DFT results

## chlorine-on-oxygen substitutional defect in amorphous indium-gallium-zinc oxide (In:Ga:Zn molar ratio of 1:1:4)
HSE06 (relaxed in HSE06) results
remark: a learned potential made the glass; not checked against measurements; the sites that gave a value needn't be typical
std. dev. of ΔE_r among sites (O vacancy filling, reactant ½Cl2, charge state 0 to +1, Fermi level at the CB minimum): 0.12 eV
std. dev. of ΔE_r among sites (O vacancy filling, reactant ½Cl2, charge state +2 to +1, Fermi level at the CB minimum): 0.28 eV

## N dopant at the O site of amorphous In-Zn-O with cation ratio In:Zn = 1:1
DD-PBE0 results
remark: a learned potential made the glass; not checked against measurements, and a related check on crystals missed
std. dev. of ΔE_r among sites (O vacancy filling, reactant ½N2, charge state 0 to -1, Fermi level at the CB minimum): 0.34 eV
std. dev. of ΔE_r among sites (O vacancy filling, reactant ½N2, charge state +2 to -1, Fermi level at the CB minimum): 0.57 eV

## F on O's site in amorphous InGaZnO4
DFT-HSE06 results
remark: a learned potential made the glass; not checked against measurements
std. dev. of ΔE_r among sites (O vacancy filling, reactant ½F2, charge state 0 to +1, Fermi level at the CB minimum): 0.41 eV
std. dev. of ΔE_r among sites (O vacancy filling, reactant ½F2, charge state +2 to +1, Fermi level at the CB minimum): 0.47 eV

## F on O's site in amorphous In-Ga-Zn oxide (In:Ga:Zn = 2:1:2)
DFT-HSE06 results
remark: a learned potential made the glass; not checked against measurements
std. dev. of ΔE_r among sites (O vacancy filling, reactant ½F2, charge state +2 to +1, Fermi level at the CB minimum): 0.51 eV